Computed values

Hg2Zn2OF6 (space group Fd-3m, no. 227) / DFT (r2SCAN) / principal EFG component V_zz at the Zn site: 2.37 ×10²¹ V/m² / η_Q(Zn): 0.00 / modulus of the zinc nuclear quadrupole coupling e²Qq/h: 6.98 MHz / highest nuclear quadrupole resonance frequency of zinc: 2.09 MHz / principal EFG component V_zz at the O site: 0.00 ×10²¹ V/m² / principal EFG component V_zz at the F site: 4.18 ×10²¹ V/m²
C7H19CoN12 (space group P-1, no. 2) / r²SCAN+rVV10 / principal EFG component V_zz at the Co site: 2.28 ×10²¹ V/m² / η_Q(Co): 0.87 / modulus of the cobalt nuclear quadrupole coupling e²Qq/h: 23.1 MHz / highest nuclear quadrupole resonance frequency of cobalt: 4.55 MHz